Crystal & Space group & System & Functional & Remark & Result \\
\hline
MnCo$_{6}$Pt & P4/mmm & $\mathrm{Zn_{Co}}$ (next to 8 Co and 4 Mn), Zn doping level: 8.33% & DFT (PBEsol) & - & lattice parameter a 3.571 Å; c-axis lattice parameter 7.106 Å; avg. dopant–NN distance (12 neighbors) 2.529 Å; volumetric strain based on volume per atom 3.581 % \\
SnGeSb$_{2}$Te$_{5}$ & Cm & neutral $\mathrm{Li_{i}}$, 36-atom supercell, elemental reference states & DFT (PBEsol) & - & ΔE$_{f}$ -1.74 eV \\
Ta2WMo2 & Cm & (010) surface, 4.5 Å film & DFT (PBE) & - & N(E) within ~0.2 eV of E$_{F}$ 1.348 states/eV per atom \\
ordered Ge$_{0.5}$Sn$_{0.5}$O$_{2}$ & P2$_{1}$/c & - & SevenNet-l3i5+D3(BJ) (machine-learned potential) & - & V/N 10.9 Å3/atom \\
Sn3SiGe4 & P-43m & - & GFN1-xTB (tight binding) & - & bulk modulus 69 GPa \\
BaHgPb & C2/m & - & DFT (PBEsol) & - & lattice parameter a 12.00 Å; b 5.246 Å; c-axis lattice parameter 8.412 Å; angle β between the conventional lattice vectors a and c 133.7 degrees \\
Si & Ia-3 & (110) surface, 4.7 Å film, hydrogen-capped & DFT (PBEsol) & - & surface energy referenced to the bulk and molecular H$_{2}$ 0.134 J m⁻² \\
ordered MoS$_{1.5}$Te$_{0.5}$ & Cm & two-dimensional crystal, layer number N = 1 & PET-MAD-S 1.6 (machine-learned potential) & doubtful: it includes the strain energy of another functional's geometry & formation enthalpy -0.79 eV atom⁻¹ \\